First-principles data

We ran ωB97M-V/SMD//B3LYP-D4 with no outer waters on [Ge(C6H6O7)(OH)2(H2O)](aq) (trigonal bipyramidal, singlet, ligand bound by 1 alcohol O and 1 carboxyl O, protonated at carboxyl O ×2; ligand, in any protonation state: citrate) and found that its Wiberg bond order from Ge to the ligand's alcohol O is 0.69, its Ge–O(carboxyl) Wiberg bond index is 0.51, its WBI of the Ge–O(hydroxide) bond is 0.78 and its Ge–O(water) Wiberg bond order is 0.35.